## clean IrO2(110) with adsorbed HBr, coverage 0.83 per nm², reacted: split into Br (on Ir) and H (on O), 1 Br-H bond opened
r²SCAN+rVV10 results
remark: this method missed its lab check; the thin slab distorts
energy of reactive adsorption from the gas phase, negative for exothermic adsorption: -3.19 eV

## Hf(NMe2)4 adsorbed on GaAs(110), with one OH on each top Ga and one H on each top As, coverage 0.74 per nm², reacted: HfC8H26N4 (with H2 from the surface, on O)
ωB97M-V//r²SCAN+rVV10 results
remark: not checked against measurements; the surface is metastable, as it has a lower form; other products may be lower
energy of reactive adsorption from the gas phase, negative for exothermic adsorption: -4.28 eV

## SF6 adsorbed on θ-TaN(0001) terminated by a complete layer of NH at the sites of the next N, coverage 1.12 per nm², reacted: split into SF4 (on Ta) and 2 × F (on Ta), 2 S-F bonds opened
r²SCAN+rVV10 results
remark: not checked against measurements; an idealized termination; other products may be lower
energy of reactive adsorption from the gas phase, negative for exothermic adsorption: -3.26 eV

## H2 adsorption on clean P4_2/mnm SnO2(110), coverage 0.78 per nm², reacted: split into H (on O) and H (on Sn), 1 H-H bond opened
rev-vdW-DF2//r²SCAN+rVV10 results
remark: depends on the slab's thickness; other products may be lower
energy of reactive adsorption from the gas phase, negative for exothermic adsorption: -1.06 eV

## acetylacetone (enol) adsorbed on bare monoclinic ZrO2(001), coverage 0.93 per nm², reacted: split into C5H7O2 (on Zr) and H (on O), 1 O-H bond opened
rev-vdW-DF2//r²SCAN+rVV10 results
remark: the surface is metastable, as it has a lower form; other products may be lower
energy of reactive adsorption from the gas phase, negative for exothermic adsorption: -3.42 eV

## SiMe3(NMe2) adsorbed on bare WC(0001), ending in W, coverage 1.14 per nm², reacted: split into SiC4H12N (on W), CH2 (on W) and H (on W), 1 Si-C and 1 C-H bonds opened
r²SCAN+rVV10 results
remark: this method missed its lab check; other products may be lower
energy of reactive adsorption from the gas phase, negative for exothermic adsorption: -3.79 eV

## XeF2 on clean β-Ga2O3(010), coverage 0.73 per nm², reacted: split into Xe (unbound) and 2 × F (on Ga), 2 Xe-F bonds opened
rev-vdW-DF2//r²SCAN+rVV10 results
remark: not checked against measurements; the surface is metastable, as it has a lower form; other products may be lower
energy of reactive adsorption from the gas phase, negative for exothermic adsorption: -4.07 eV

## SiMe3(OH) adsorbed on bare monoclinic HfO2(-111), coverage 0.76 per nm², reacted: split into SiC3H9O (on Hf) and H (on O), 1 O-H bond opened
rev-vdW-DF2//r²SCAN+rVV10 results
remark: not checked against measurements; other products may be lower
energy of reactive adsorption from the gas phase, negative for exothermic adsorption: -1.92 eV

## F2 adsorbate on a fluorinated anatase TiO2(101) slab with 5.2 nm⁻² terminal F and 5.2 nm⁻² bridging F, coverage 0.86 per nm², reacted: split into 2 × F (on Ti), 1 F-F bond opened
r²SCAN+rVV10 results
remark: not checked against measurements; other products may be lower
energy of reactive adsorption from the gas phase, negative for exothermic adsorption: -0.24 eV

## aniline adsorbed on bare β-Si3N4(10-10), coverage 0.76 per nm², reacted: split into C6H6N (on Si) and H (on N), 1 N-H bond opened
r²SCAN+rVV10 results
remark: not checked against measurements; other products may be lower
energy of reactive adsorption from the gas phase, negative for exothermic adsorption: -4.61 eV